Simulation summary

Ir₃Si₂ (space group P3̄m1, No. 164) / SCAN / calculated bandgap energy: 0.00 eV